Calculated properties

1. oP10-CrB4(001)/tetragonal KInTe2(100) interface: r²SCAN+rVV10 minimum distance across the interface d_min 2.53 angstrom, interface dipole barrier 0.372 eV
2. tetragonal MoO2(100)/orthorhombic BaTiO3(100) interface: r²SCAN+rVV10 minimum distance across the interface d_min 2.82 angstrom, interface dipole barrier 2.95 eV
3. Im-3m Mo(110) on F-43m GaSb(110): r²SCAN+rVV10 minimum distance across the interface d_min 2.57 angstrom, interface dipole barrier 0.702 eV
4. bcc V(110)/cubic Cs2GeF6(111) interface: r²SCAN+rVV10 minimum distance across the interface d_min 2.18 angstrom, interface dipole barrier 3.62 eV
5. fcc Pt(111)/4H SiC(11-20) interface: r²SCAN+rVV10 minimum distance across the interface d_min 2.11 angstrom, interface dipole barrier 0.338 eV
6. cubic LaRh2(100)/monoclinic As2Te3(001) interface: r²SCAN+rVV10 minimum distance across the interface d_min 2.41 angstrom, interface dipole barrier -1.22 eV
7. bcc Nb(100)/cubic BaZrO3(100) interface, lattice match 2: r²SCAN+rVV10 minimum distance across the interface d_min 2.12 angstrom, interface dipole barrier 0.985 eV
8. B2 TbMg(100)/cubic ZnS(100) interface, lattice match 2: r²SCAN+rVV10 minimum distance across the interface d_min 2.55 angstrom, interface dipole barrier -2.82 eV